First-principles data

Compound, Symmetry, System, Functional, Mean electron mass [m_e], experiment
orthorhombic ordered Cd0.25Mg0.75Te, Pmm2, -, mBJ, 0.23, -
tetragonal VCu3Se2Te2, I-4m2, -, PBEsol, 1.29, -
monoclinic zirconium trisulfide, P21/m, +4.5% shear strain between [001] and [010], SCAN+rVV10, 0.75, -
tetragonal TlNa2PTe4, I-42m, -, optPBE-vdW, 0.78, -
rhombohedral CsS3Br, R3m, -, PBEsol, 1.66, -
rhombohedral Ga2Cd2O5, R3m, -, r2SCAN, 0.14, -
orthorhombic disilicon dinitride oxide, Cmc21, +3.6% shear strain between [100] and [010], LAK, 0.48, -
orthorhombic niobium(V) oxide, Pmma, +2% biaxial strain in the (001) plane, PBEsol, 0.53, unstrained Nb2O5 (phase not stated): electron mass = 3 m_e (density-of-states)